{"compound": "Ni2Ir2S5", "space_group": "Pbcn", "method": "r²SCAN+rVV10", "cell volume per atom [Å3/atom]": 14.8}
{"compound": "Al2IrO6", "space_group": "#162", "system": "(11-22) surface", "method": "r2SCAN", "work function Φ [eV]": 6.56}
{"compound": "ZnMn2SiS5", "space_group": "Cmm2", "method": "r²SCAN+rVV10", "enthalpy of formation [eV/atom]": -0.95}
{"compound": "MnGeS3", "space_group": "C2221", "method": "r2SCAN", "cell volume per atom [Å3/atom]": 23.2}
{"compound": "Ni3SiO5", "space_group": "#11", "method": "r²SCAN+U", "enthalpy of formation [eV/atom]": -1.86}
{"compound": "La2CuMnO6", "space_group": "#2", "method": "r²SCAN+U", "highest magnetic moment on any atom [μB]": 2.67, "μ_0M [T]": 0.00, "energy of the lowest non-ferromagnetic order relative to the ferromagnetic state [meV per magnetic atom]": -6}
{"compound": "Cs2Ag2ZnBi2", "space_group": "#12", "method": "r2SCAN", "calculated density [g/cm3]": 5.58, "cohesion energy [eV/atom]": 2.11}
{"compound": "Tl2O", "space_group": "#164", "method": "r²SCAN+rVV10", "enthalpy of formation [eV/atom]": -0.68, "observed": "Tl2O (R-3m): formation enthalpy = -179 kJ/mol, or -0.618 eV/atom (298 K)"}
{"compound": "LaY2Ti4N8", "space_group": "#139", "method": "r2SCAN", "compression modulus [GPa]": 168}
{"compound": "Th2PON", "space_group": "#156", "method": "r2SCAN", "modulus of rigidity [GPa]": 76.4, "modulus of elasticity in tension [GPa]": 194}
{"compound": "CrOsO4", "space_group": "#13", "method": "r²SCAN+U", "energy of the lowest non-ferromagnetic order relative to the ferromagnetic state [meV per magnetic atom]": -55.4}
{"compound": "ZnAlGeN3", "space_group": "P21", "method": "r2SCAN", "enthalpy of formation [eV/atom]": -0.76}
{"compound": "Ni2MoS5", "space_group": "#194", "method": "r²SCAN+rVV10", "cell volume per atom [Å3/atom]": 16.4}
{"compound": "Ca2PdZrO6", "space_group": "Pmma", "method": "r2SCAN", "cell volume per atom [Å3/atom]": 11.9}
{"compound": "LiScO2", "space_group": "#141", "system": "(100) surface", "method": "r2SCAN", "specific surface energy [J/m2]": 1.05}
{"compound": "Rb3Ba7Ni5Ir5O30", "space_group": "#156", "method": "r2SCAN", "remark": "the magnetic order is undecided", "magnetic moment per atom [μB per atom]": 0.40}